Calculated properties

compound & space group & case & theory & result \\
\hline
SnSi$_{4}$Ge$_{2}$C & Pm & -1% biaxial strain parallel to (001) & r2SCAN & maximum first-shell bond length around silicon 2.529 angstrom; ε$_{zz}$ (z normal to the (001) plane) 0.520 % \\
ordered Sn$_{0.25}$Si$_{0.75}$ & Cmcm & -0.75% biaxial strain parallel to (100) & PBEsol & maximum first-shell bond length around silicon 2.519 angstrom; ε$_{zz}$ (z normal to the (100) plane) 0.593 % \\
Si & C2/m & +2% uniaxial strain along [100] & r2SCAN & maximum first-shell bond length around silicon 2.434 angstrom; average strain perpendicular to the loading direction -0.402 % \\
Bi2SiO5 & Cmc21 & -0.5% biaxial strain in the (100) plane & r2SCAN & maximum first-shell bond length around silicon 1.663 angstrom; ε$_{zz}$ (z normal to the (100) plane) 0.343 % \\